[RPBE on rescaled PBEsol geometries] CoAl [Pm-3m], free-standing 0.73 nm thick (111) film, 9 atomic layers, both faces Al-terminated, 300 K, current along [10-1] (remark: not checked against measurements): ballistic conductance per unit width for a Fermi level shift of -0.2 eV = 7.91 G₀/nm, ballistic conductance per unit width for a Fermi level shift of -0.1 eV = 7.68 G₀/nm, ballistic conductance per unit width for a Fermi level shift of +0.1 eV = 6.29 G₀/nm, ballistic conductance per unit width for a Fermi level shift of +0.2 eV = 5.70 G₀/nm
[PBEsol on rescaled r2SCAN geometries] MoSi2 [I4/mmm], free-standing 0.68 nm thick (110) film, 3 atomic layers, with 5.6 F atoms/nm² adsorbed in an ordered layer on the top face, 300 K, current along [1-1-1] (remark: not checked against measurements): ballistic conductance per unit width for a Fermi level shift of -0.2 eV = 7.26 G₀/nm, ballistic conductance per unit width for a Fermi level shift of -0.1 eV = 6.57 G₀/nm, ballistic conductance per unit width for a Fermi level shift of +0.1 eV = 4.12 G₀/nm, ballistic conductance per unit width for a Fermi level shift of +0.2 eV = 4.48 G₀/nm
[RPBE on rescaled r2SCAN geometries] nickel monosilicide (NiSi) [Pnma], substrate-free layer, 1.84 nm thick, parallel to the (010) plane, 11 atomic layers, with 3.5 O atoms/nm² adsorbed in an ordered layer on the top face, 300 K, current along [001] (remark: not checked against measurements): ballistic conductance per unit width for a Fermi level shift of -0.2 eV = 7.05 G₀/nm, ballistic conductance per unit width for a Fermi level shift of -0.1 eV = 7.75 G₀/nm, ballistic conductance per unit width for a Fermi level shift of +0.1 eV = 7.73 G₀/nm, ballistic conductance per unit width for a Fermi level shift of +0.2 eV = 7.94 G₀/nm
[r²SCAN] ruthenium metal (Ru) [P6_3/mmc], substrate-free layer, 1.76 nm thick, parallel to the (11-20) plane, 13 atomic layers, 300 K, current along [0001] (remark: not checked against measurements; magnetic here, unlike the bulk, perhaps spuriously; functionals differ widely on its moments): ballistic conductance normalised to width = 24.6 G₀/nm, ballistic conductance per unit cross-sectional area = 1.08 ×10¹⁵ S/m², Sharvin conductance per unit area relative to the bulk value = 0.644, conductivity relative to bulk at the same constant relaxation time = 0.414, relative contribution of the majority spin channel to the total ballistic conductance = 49 %
[PBEsol on rescaled r2SCAN geometries] TiSi2 [Fddd], free-standing 1.7 nm thick (001) film, with a the shortest axis and c the longest, 8 atomic layers, with 5.1 N atoms/nm² adsorbed in an ordered layer on the top face, 300 K, current along [100] (remark: not checked against measurements; functionals differ widely on its moments): ballistic conductance per unit width for a Fermi level shift of -0.2 eV = 10.9 G₀/nm, ballistic conductance per unit width for a Fermi level shift of -0.1 eV = 10.9 G₀/nm, ballistic conductance per unit width for a Fermi level shift of +0.1 eV = 10.6 G₀/nm, ballistic conductance per unit width for a Fermi level shift of +0.2 eV = 11.5 G₀/nm
[PBEsol on rescaled r2SCAN geometries] metallic rhodium (Rh) [Fm-3m], substrate-free layer, 0.4 nm thick, parallel to the (110) plane, 3 atomic layers, 300 K, current along [001] (remark: not checked against measurements; functionals differ widely on its moments): ballistic conductance normalised to width = 7.72 G₀/nm, ballistic conductance per unit cross-sectional area = 1.49 ×10¹⁵ S/m², Sharvin conductance per unit area relative to the bulk value = 0.623, conductivity relative to bulk at the same constant relaxation time = 0.321, relative contribution of the majority spin channel to the total ballistic conductance = 55 %
[r²SCAN] cobalt monosilicide (CoSi) [P2_13], substrate-free layer, 0.51 nm thick, parallel to the (111) plane, 8 atomic layers, unlike faces with the top one Co-terminated and cut 0.71 Å above the next Si layer, 300 K, current along [1-21] (remark: not checked against measurements; a lower magnetic state may have been missed; magnetic here, unlike the bulk, perhaps spuriously; functionals differ widely on its moments): ballistic conductance per unit width for a Fermi level shift of -0.2 eV = 0.938 G₀/nm, ballistic conductance per unit width for a Fermi level shift of -0.1 eV = 1.42 G₀/nm, ballistic conductance per unit width for a Fermi level shift of +0.1 eV = 1.30 G₀/nm, ballistic conductance per unit width for a Fermi level shift of +0.2 eV = 1.53 G₀/nm
[PBEsol on rescaled r2SCAN geometries] aluminum (Al) [Fm-3m], substrate-free layer, 0.4 nm thick, parallel to the (100) plane, 2 atomic layers, 300 K, current along [001] (remark: not checked against measurements): ballistic conductance normalised to width = 8.94 G₀/nm, ballistic conductance per unit cross-sectional area = 1.72 ×10¹⁵ S/m², Sharvin conductance per unit area relative to the bulk value = 1.11, conductivity relative to bulk at the same constant relaxation time = 0.977
[PBEsol + non-self-consistent spin-orbit coupling on rescaled r2SCAN geometries] Ag [Fm-3m], free-standing 3.08 nm thick (111) film, 13 atomic layers, 300 K, current along [1-21] (remark: not checked against measurements): ballistic conductance per unit width for a Fermi level shift of -0.2 eV = 32.6 G₀/nm, ballistic conductance per unit width for a Fermi level shift of -0.1 eV = 33.1 G₀/nm, ballistic conductance per unit width for a Fermi level shift of +0.1 eV = 33.8 G₀/nm, ballistic conductance per unit width for a Fermi level shift of +0.2 eV = 33.9 G₀/nm
[PBEsol on rescaled r2SCAN geometries] cobalt disilicide (CoSi2) [Fm-3m], substrate-free layer, 1.88 nm thick, parallel to the (110) plane, 10 atomic layers, 300 K, current along [001] (remark: not checked against measurements): ballistic conductance normalised to width = 11.8 G₀/nm, ballistic conductance per unit cross-sectional area = 0.486 ×10¹⁵ S/m², Sharvin conductance per unit area relative to the bulk value = 0.603, conductivity relative to bulk at the same constant relaxation time = 0.356
[PBEsol on rescaled r2SCAN geometries] iridium (Ir) [Fm-3m], substrate-free layer, 1.09 nm thick, parallel to the (110) plane, 8 atomic layers, with 9.5 H atoms/nm² adsorbed in an ordered layer on the top face, 300 K, current along [1-10] (remark: not checked against measurements): ballistic conductance per unit width for a Fermi level shift of -0.2 eV = 18.9 G₀/nm, ballistic conductance per unit width for a Fermi level shift of -0.1 eV = 21.9 G₀/nm, ballistic conductance per unit width for a Fermi level shift of +0.1 eV = 21.0 G₀/nm, ballistic conductance per unit width for a Fermi level shift of +0.2 eV = 22.1 G₀/nm
[PBEsol + non-self-consistent spin-orbit coupling on rescaled r2SCAN geometries] niobium arsenide (NbAs) [I4_1md], substrate-free layer, 0.59 nm thick, parallel to the (001) plane, 4 atomic layers, unlike faces with the top one Nb-terminated, with 8.3 O atoms/nm² adsorbed in an ordered layer on the top face, 300 K, current along the more conductive in-plane <100> axis (remark: not checked against measurements): ballistic conductance per unit width for a Fermi level shift of -0.2 eV = 3.55 G₀/nm, ballistic conductance per unit width for a Fermi level shift of -0.1 eV = 3.78 G₀/nm, ballistic conductance per unit width for a Fermi level shift of +0.1 eV = 3.99 G₀/nm, ballistic conductance per unit width for a Fermi level shift of +0.2 eV = 4.12 G₀/nm
[RPBE on rescaled r2SCAN geometries] molybdenum phosphide (MoP) [P-6m2], substrate-free layer, 1.12 nm thick, parallel to the (10-10) plane, 8 atomic layers, unlike faces with the top one P-terminated, with 9.7 H atoms/nm² adsorbed in an ordered layer on the top face, 300 K, current along [0001] (remark: not checked against measurements): ballistic conductance per unit width for a Fermi level shift of -0.2 eV = 9.37 G₀/nm, ballistic conductance per unit width for a Fermi level shift of -0.1 eV = 7.32 G₀/nm, ballistic conductance per unit width for a Fermi level shift of +0.1 eV = 7.10 G₀/nm, ballistic conductance per unit width for a Fermi level shift of +0.2 eV = 7.81 G₀/nm
[PBEsol + non-self-consistent spin-orbit coupling on rescaled r2SCAN geometries] PtAl intermetallic [P2_13], substrate-free layer, 0.73 nm thick, parallel to the (100) plane, 6 atomic layers, both faces Al/Pt-terminated and cut 0.92 Å above the next Al/Pt layer, 300 K, current along the less conductive in-plane <100> axis (remark: not checked against measurements): ballistic conductance normalised to width = 4.10 G₀/nm, ballistic conductance per unit cross-sectional area = 0.435 ×10¹⁵ S/m², Sharvin conductance per unit area relative to the bulk value = 2.20, conductivity relative to bulk at the same constant relaxation time = 2.00
[RPBE on rescaled r2SCAN geometries] tantalum mononitride (TaN) [P-6m2], substrate-free layer, 1.17 nm thick, parallel to the (11-20) plane, 8 atomic layers, 300 K, current along [1-100] (remark: not checked against measurements; functionals differ widely on its moments): ballistic conductance per unit width for a Fermi level shift of -0.2 eV = 3.89 G₀/nm, ballistic conductance per unit width for a Fermi level shift of -0.1 eV = 3.03 G₀/nm, ballistic conductance per unit width for a Fermi level shift of +0.1 eV = 2.01 G₀/nm, ballistic conductance per unit width for a Fermi level shift of +0.2 eV = 2.75 G₀/nm
[RPBE on rescaled r2SCAN geometries] rhodium aluminide (RhAl) [Pm-3m], substrate-free layer, 0.42 nm thick, parallel to the (110) plane, 2 atomic layers, 300 K, current along [1-10] (remark: not checked against measurements): ballistic conductance normalised to width = 5.44 G₀/nm, ballistic conductance per unit cross-sectional area = 0.987 ×10¹⁵ S/m², Sharvin conductance per unit area relative to the bulk value = 2.35, conductivity relative to bulk at the same constant relaxation time = 1.83
[r²SCAN] Os [P63/mmc], free-standing 1.19 nm thick (10-10) film, 10 atomic layers, both faces Os-terminated and cut 0.79 Å above the next layer, 300 K, current along [0001] (remark: not checked against measurements; magnetic here, unlike the bulk, perhaps spuriously; functionals differ widely on its moments): ballistic conductance normalised to width = 15.6 G₀/nm, ballistic conductance per unit cross-sectional area = 1.02 ×10¹⁵ S/m², Sharvin conductance per unit area relative to the bulk value = 0.711, conductivity relative to bulk at the same constant relaxation time = 0.455, relative contribution of the majority spin channel to the total ballistic conductance = 53 %
[RPBE on rescaled r2SCAN geometries] titanium mononitride (TiN) [Fm-3m], substrate-free layer, 1.1 nm thick, parallel to the (111) plane, 9 atomic layers, both faces Ti-terminated, 300 K, current along [1-21] (remark: not checked against measurements): ballistic conductance per unit width for a Fermi level shift of -0.2 eV = 7.05 G₀/nm, ballistic conductance per unit width for a Fermi level shift of -0.1 eV = 8.06 G₀/nm, ballistic conductance per unit width for a Fermi level shift of +0.1 eV = 9.35 G₀/nm, ballistic conductance per unit width for a Fermi level shift of +0.2 eV = 9.84 G₀/nm
[PBEsol + non-self-consistent spin-orbit coupling on rescaled r2SCAN geometries] gold (Au) [Fm-3m], substrate-free layer, 1.43 nm thick, parallel to the (111) plane, 6 atomic layers, 300 K, current along [1-21] (remark: not checked against measurements): ballistic conductance normalised to width = 15.9 G₀/nm, ballistic conductance per unit cross-sectional area = 0.873 ×10¹⁵ S/m², Sharvin conductance per unit area relative to the bulk value = 0.988, conductivity relative to bulk at the same constant relaxation time = 0.974
[PBEsol] platinum (Pt) [Fm-3m], substrate-free layer, 0.68 nm thick, parallel to the (111) plane, 3 atomic layers, 300 K, current along [10-1] (remark: not checked against measurements): ballistic conductance per unit width for a Fermi level shift of -0.2 eV = 18.8 G₀/nm, ballistic conductance per unit width for a Fermi level shift of -0.1 eV = 19.0 G₀/nm, ballistic conductance per unit width for a Fermi level shift of +0.1 eV = 15.3 G₀/nm, ballistic conductance per unit width for a Fermi level shift of +0.2 eV = 14.9 G₀/nm
[PBEsol + non-self-consistent spin-orbit coupling on rescaled r2SCAN geometries] tantalum metal (Ta) [Im-3m], substrate-free layer, 0.7 nm thick, parallel to the (110) plane, 3 atomic layers, 300 K, current along [001] (remark: not checked against measurements): ballistic conductance normalised to width = 16.3 G₀/nm, ballistic conductance per unit cross-sectional area = 1.82 ×10¹⁵ S/m², Sharvin conductance per unit area relative to the bulk value = 0.975, conductivity relative to bulk at the same constant relaxation time = 0.902
[PBEsol on rescaled r2SCAN geometries] ruthenium aluminide (RuAl) [Pm-3m], substrate-free layer, 1.05 nm thick, parallel to the (110) plane, 5 atomic layers, with 7.9 O atoms/nm² adsorbed in an ordered layer on the top face, 300 K, current along [1-10] (remark: not checked against measurements; functionals differ widely on its moments): ballistic conductance normalised to width = 10.7 G₀/nm, ballistic conductance per unit cross-sectional area = 0.791 ×10¹⁵ S/m², Sharvin conductance per unit area relative to the bulk value = 0.577, conductivity relative to bulk at the same constant relaxation time = 0.351, fraction of the adsorbate-free film's ballistic conductance along the same lattice direction = 0.857
[PBEsol on rescaled r2SCAN geometries] tungsten carbide (WC) [P-6m2], substrate-free layer, 0.76 nm thick, parallel to the (10-10) plane, 6 atomic layers, unlike faces with the top one C-terminated, 300 K, current along [0001] (remark: not checked against measurements; a lower magnetic state may have been missed; functionals differ widely on its moments): ballistic conductance normalised to width = 10.0 G₀/nm, ballistic conductance per unit cross-sectional area = 1.03 ×10¹⁵ S/m², Sharvin conductance per unit area relative to the bulk value = 4.20, conductivity relative to bulk at the same constant relaxation time = 2.88
[RPBE on rescaled PBEsol geometries] cobalt (Co) [P6_3/mmc], substrate-free layer, 0.74 nm thick, parallel to the (11-20) plane, 6 atomic layers, 300 K, current along [1-100] (remark: not checked against measurements): ballistic conductance per unit width for a Fermi level shift of -0.2 eV = 7.84 G₀/nm, ballistic conductance per unit width for a Fermi level shift of -0.1 eV = 7.39 G₀/nm, ballistic conductance per unit width for a Fermi level shift of +0.1 eV = 8.01 G₀/nm, ballistic conductance per unit width for a Fermi level shift of +0.2 eV = 8.77 G₀/nm
[r²SCAN] titanium monosilicide (TiSi) [Pnma], substrate-free layer, 0.54 nm thick, parallel to the (010) plane, 3 atomic layers, 300 K, current along [001] (remark: not checked against measurements): ballistic conductance normalised to width = 2.17 G₀/nm, ballistic conductance per unit cross-sectional area = 0.309 ×10¹⁵ S/m², Sharvin conductance per unit area relative to the bulk value = 1.33, conductivity relative to bulk at the same constant relaxation time = 0.989
[PBEsol on rescaled r2SCAN geometries] copper (Cu) [Fm-3m], substrate-free layer, 1.24 nm thick, parallel to the (111) plane, 6 atomic layers, with 9 O atoms/nm² adsorbed in an ordered layer on the top face, 300 K, current along [10-1] (remark: not checked against measurements; functionals differ widely on its moments): ballistic conductance per unit width for a Fermi level shift of -0.2 eV = 11.4 G₀/nm, ballistic conductance per unit width for a Fermi level shift of -0.1 eV = 12.0 G₀/nm, ballistic conductance per unit width for a Fermi level shift of +0.1 eV = 11.9 G₀/nm, ballistic conductance per unit width for a Fermi level shift of +0.2 eV = 13.5 G₀/nm
[RPBE on rescaled r2SCAN geometries] Al3Sc [Pm-3m], free-standing 1.02 nm thick (100) film, 5 atomic layers, both faces Al-terminated, with 6 N atoms/nm² adsorbed in an ordered layer on the top face, 300 K, current along [010] (remark: not checked against measurements): ballistic conductance per unit width for a Fermi level shift of -0.2 eV = 7.32 G₀/nm, ballistic conductance per unit width for a Fermi level shift of -0.1 eV = 6.93 G₀/nm, ballistic conductance per unit width for a Fermi level shift of +0.1 eV = 5.17 G₀/nm, ballistic conductance per unit width for a Fermi level shift of +0.2 eV = 4.80 G₀/nm
[PBEsol on rescaled r2SCAN geometries] tungsten (W) [Im-3m], substrate-free layer, 1.12 nm thick, parallel to the (110) plane, 5 atomic layers, 300 K, current along [001] (remark: not checked against measurements): ballistic conductance per unit width for a Fermi level shift of -0.2 eV = 16.2 G₀/nm, ballistic conductance per unit width for a Fermi level shift of -0.1 eV = 16.7 G₀/nm, ballistic conductance per unit width for a Fermi level shift of +0.1 eV = 20.1 G₀/nm, ballistic conductance per unit width for a Fermi level shift of +0.2 eV = 21.2 G₀/nm
[r²SCAN] molybdenum (Mo) [Im-3m], substrate-free layer, 0.47 nm thick, parallel to the (100) plane, 3 atomic layers, 300 K, current along [011] (remark: not checked against measurements; magnetic here, unlike the bulk, perhaps spuriously): ballistic conductance per unit width for a Fermi level shift of -0.2 eV = 8.96 G₀/nm, ballistic conductance per unit width for a Fermi level shift of -0.1 eV = 8.26 G₀/nm, ballistic conductance per unit width for a Fermi level shift of +0.1 eV = 7.74 G₀/nm, ballistic conductance per unit width for a Fermi level shift of +0.2 eV = 7.71 G₀/nm
[r²SCAN] WSi2 [I4/mmm], free-standing 1.17 nm thick (001) film, 9 atomic layers, both faces Si-terminated and cut 1.29 Å above the next W layer, 300 K, current along [110] (remark: not checked against measurements): ballistic conductance per unit width for a Fermi level shift of -0.2 eV = 6.75 G₀/nm, ballistic conductance per unit width for a Fermi level shift of -0.1 eV = 5.25 G₀/nm, ballistic conductance per unit width for a Fermi level shift of +0.1 eV = 5.41 G₀/nm, ballistic conductance per unit width for a Fermi level shift of +0.2 eV = 6.98 G₀/nm
[PBEsol on rescaled r2SCAN geometries] NiSi2 [Fm-3m], free-standing 0.76 nm thick (110) film, 4 atomic layers, 300 K, current along [001] (remark: not checked against measurements): ballistic conductance per unit width for a Fermi level shift of -0.2 eV = 3.13 G₀/nm, ballistic conductance per unit width for a Fermi level shift of -0.1 eV = 4.05 G₀/nm, ballistic conductance per unit width for a Fermi level shift of +0.1 eV = 6.72 G₀/nm, ballistic conductance per unit width for a Fermi level shift of +0.2 eV = 6.95 G₀/nm
[RPBE on rescaled r2SCAN geometries] nickel monoaluminide (NiAl) [Pm-3m], substrate-free layer, 1.21 nm thick, parallel to the (110) plane, 6 atomic layers, 300 K, current along [1-10] (remark: not checked against measurements): ballistic conductance per unit width for a Fermi level shift of -0.2 eV = 15.6 G₀/nm, ballistic conductance per unit width for a Fermi level shift of -0.1 eV = 14.5 G₀/nm, ballistic conductance per unit width for a Fermi level shift of +0.1 eV = 13.7 G₀/nm, ballistic conductance per unit width for a Fermi level shift of +0.2 eV = 14.2 G₀/nm